First-principles data

We ran PBEsol on the (0001) surface of Ti3Al [P63/mmc] (6.9 Å film) and found that its work function is 4.26 eV.

When SnSi2Ge3 [Cmc21] is calculated with PET-OMAD-S (machine-learned potential), the shear modulus (Hill average) is 36.82 GPa, the Young's modulus (Hill average) is 93.13 GPa, the highest zone-centre vibration of the computed cell is 393.0 cm⁻¹, the energy of mixing from SiGe and SnGe in the P63mc structure is 9.229 meV/atom, the Poisson's ratio (Hill average) is 0.265 and the Vickers hardness (empirical estimate) is 5.560 GPa.

We ran rSCAN on Al4Sb3As [P-43m] and found that its computed band gap is 1.05 eV.

We ran vdW-DF-C09 on Sb3GaSe4Te2 [Cm] and found that its density of states within about 0.4 eV of the Fermi level is 0.219 states/eV per atom.